First-principles data

- AuAg3, (0001) film, about 10 Å thick, with Mg for the outermost Ag: DFT (PBEsol) (remark: doubtful) average DOS within approximately ±0.2 eV of the Fermi level 0.302 states/eV per atom
- monoclinic Sn4Ge3 (C2/m, No. 12): r2SCAN meta-GGA (remark: doubtful) average DOS within approximately ±0.2 eV of the Fermi level 0.430 states/eV per atom
- rhombohedral Si2CGe (R3m, No. 160): revPBE average DOS within approximately ±0.2 eV of the Fermi level 0.121 states/eV per atom
- tetragonal CuAuSn (I4/mmm, No. 139): DFT-LDA average DOS within approximately ±0.2 eV of the Fermi level 0.287 states/eV per atom